Formula	Symmetry	System	Theory	Remark	Result
L12 TaRh$_3$	Pm$\bar{3}$m, #221	under uniaxial strain of +2.4% in the [001] direction, other dimensions fixed	TM	-	average DOS within approximately ±0.2 eV of the Fermi level 0.531 states/eV per atom; mean Fermi speed 5.137 10⁵ m/s; elastic strain energy 11.06 meV per atom; longitudinal stress in uniaxial tension (+) or compression (−) 10.29 GPa
NaYBi$_2$O$_6$	R3, #146	-	GGA-PBEsol	without LO-TO splitting	highest optical phonon frequency at Γ 521 cm⁻¹